Calculated properties

amorphous SiO2 with 4.1 OH per nm², reaction O-H* + SiMe3(NEt2) → O-SiMe3* + HNEt2 (first ligand exchange), 1.45 nm² cell by r2SCAN+rVV10 (remark: one patch of a glass that a learned potential made; the reference surface relaxed to a lower form) => zero-point energy correction to the adsorption energy before reaction 0.02 eV, ZPE contribution to the overall reaction energy, with reactants and products both at infinite separation 0.06 eV
Ga$_{0.75}$Sc$_{0.25}$N (wurtzite, compensated vacancies, cation sites 4.17% vacant, N sites 4.17% vacant), zero pressure, one Ga$_{34}$Sc$_{12}$N$_{46}$ SQS by HSE06 on r2SCAN+rVV10 geometries (remark: this method missed its lab check) => theoretical electronic band gap (counting any defect levels) 2.56 eV
amorphous In-Ga-Zn oxide (In:Ga:Zn = 5:1:3), O atom (bonded to 3 In and 1 Zn; 2.98 Å from the defect) at interstitial H (charge -1; as H on metal; nearest metals Zn at 1.7 Å, In at 2.0 Å, In at 3.0 Å, Zn at 3.1 Å and In at 3.5 Å) by LAK on r2SCAN geometries (remark: such values missed their lab check; a learned potential made the glass; usually not the lowest form at this charge) => NQCC C_Q for ¹⁷O -3.49 MHz
the gas-phase dissociative ionization e⁻ + Mg(iPr-amd)2 → Mg(iPr-amd)⁺ + iPr-amd + 2 e⁻, iPr-amd: N,N'-diisopropylacetamidinato by ωB97M-V//ωB97X-D3(BJ) (remark: not checked against measurements) => minimum energy thermochemically required for the reaction at 0 K 10.23 eV